## amorphous InGaZnO4 with a low mass density of 5.53 g cm⁻³, Zn atom (bonded to 4 O; 3.31 Å from the defect) at an O vacancy holding one H (charge +1; as H on metal; the missing O was bonded to 3 In and 1 Ga; nearest metals Ga at 1.9 Å, In at 2.2 Å, In at 2.4 Å, In at 2.6 Å and Zn at 3.3 Å)
r²SCAN results
remark: such values missed their lab check; a learned potential made the glass; includes a lasting rearrangement of the glass
C_Q(⁶⁷Zn): -26.0 MHz
EFG asymmetry parameter η: 0.82